Calculated properties

non-crystalline InGaZnO4, O atom (bonded to 2 In, 1 Ga and 1 Zn; 2.61 Å from the defect) at an O vacancy holding two H (charge 0; as two H on metals; the missing O was bonded to 2 Ga and 1 Zn; nearest metals Ga at 1.9 Å, Zn at 2.1 Å, Ga at 2.5 Å, Ga at 3.1 Å and Zn at 3.4 Å) by DFT (r2SCAN) (remark: such values missed their lab check; a learned potential made the glass) => electric quadrupole coupling constant C_Q of the O-17 nucleus 2.09 MHz, EFG asymmetry parameter η 0.07